[HSE06 hybrid DFT] Fr2RbSb in P63/mmc, (0001) surface, 6.0 Å film: ionisation energy = 2.08 eV
[r2SCAN meta-GGA] Ag₂InBS₄(1 0 0) surface in I-4, No. 82, 5.5 Å film: ionisation energy = 5.59 eV
[r2SCAN meta-GGA] Na₅InO₄(0 1 0) surface in Pmmn, No. 59, 11.4 Å film: ionisation energy = 3.75 eV
[sX-LDA] m-hafnia(1 0 0) surface, 5.0 Å film: ionisation energy = 8.71 eV
[HSE06@PBE] W₂MoS₆ in Cm, No. 8, free-standing 2D crystal, 1 layer: ionisation energy = 5.97 eV
[r2SCAN meta-GGA] BaTlSb(10-10) surface in P6₃mc, No. 186, 8.4 Å film: ionisation energy = 3.19 eV
[HISS+SOC] BaInAlTe₄(1 0 0) surface in P4/nbm, No. 125, 12.8 Å film: ionisation energy = 5.99 eV
[r2SCAN+D4] Rb₂Cd₂OSe₂(0 1 0) surface in C2/m, No. 12, 4.3 Å film: ionisation energy = 3.10 eV
[HISS] ordered Cd₀.₅Zn₀.₅S(0 1 0) surface in Pmc2₁, No. 26, 13.8 Å film: ionisation energy = 6.83 eV
[DFT-LDA] BeCu₂Br₄(1 0 0) surface in I-42m, No. 121, 11.2 Å film: ionisation energy = 5.95 eV
[PBEsol+D3(BJ)] MgZn₄S₄Te(11-20) surface in R3m, No. 160, 5.9 Å film: ionisation energy = 5.47 eV
[r2SCAN meta-GGA] BiRhBr₆, neutral Rh-site vacancy in a sheet, 32-atom cell: ionisation energy = 6.91 eV
[PBEsol+D3(BJ)] NaCdAs(0 1 0) surface in Pnma, No. 62, 8.9 Å film: ionisation energy = 3.89 eV
[r2SCAN+D3(BJ)] NiO2 in R-3m, sheet, 4 layers: ionisation energy = 8.52 eV
[PBEsol+D3] BaBF₅(1 0 0) surface in Pmn2₁, No. 31, 7.4 Å film: ionisation energy = 7.61 eV
[HSE03] SbS₂, Te incorporated on the S sublattice (next to 1 Sb) in a sheet, 1 in 20 (remark: doubtful: the cells may differ in a second way, such as a distortion that only some of them made, so their differences needn't come from the stated change): ionisation energy = 5.21 eV